Computed values

CaMgAl (C2/m), V(Al)[0] center, 36-atom supercell, elemental reference states
functional: DFT-r2SCAN
formation energy: 1.19 eV

Ti3PtO (I4/mcm), neutral Ti vacancy (14-fold site), 40-atom cell, from the pure elements
functional: DFT-PBEsol
formation energy: 1.32 eV

C (Fd-3m), H(i)[0] center, 54-atom supercell, elemental reference states
functional: DFT-PBEsol
remark: doubtful
formation energy: 5.17 eV

RbYTl2Cl6 (R3), Cu(i)[0] center, 30-atom supercell, elemental reference states
functional: MS1
remark: doubtful: it includes the strain energy of another functional's geometry
formation energy: 2.80 eV

SnCr2Te4 (I41/amd), V(Te)[0] center, 28-atom supercell, elemental reference states
functional: PET-OMat-S (machine-learned potential)
formation energy: 1.62 eV

Au13Ag3 (Amm2), Ag(Au)[0] center (site 7 of 7), 32-atom simulation cell, Au-rich chemical potentials
functional: DFT-r2SCAN
formation energy: 0.10 eV

Nb3WSi2C6 (P3m1), V(C)[0] center (site 5 of 6), 36-atom supercell, elemental reference states
functional: SOGGA11
remark: doubtful: it includes the strain energy of another functional's geometry
formation energy: 1.73 eV

AgZnGaSe3 (Cm), Se(Ag)[0] center, 36-atom supercell, elemental reference states
functional: DFT-r2SCAN
formation energy: 1.94 eV

CuGaSiO4 (I212121), neutral O vacancy (next to 1 Ga and 1 Si), 28-atom cell, from the pure elements
functional: DFT-PBEsol
formation energy: 3.57 eV

Sc2AgGa (Fm-3m), Sc(Ga)[0] center, 32-atom supercell, elemental reference states
functional: PET-OMAD-S (machine-learned potential)
formation energy: 2.14 eV

Pt12GaSn3 (P4/mmm), V(Sn)[0] center (site 2 of 2), 32-atom supercell, elemental reference states
functional: DFT-r2SCAN
formation energy: 2.65 eV

HfPd2In (P4/mmm), V(Pd)[0] center, 32-atom supercell, elemental reference states
functional: MACE-MPA-0 (machine-learned potential)
formation energy: 1.76 eV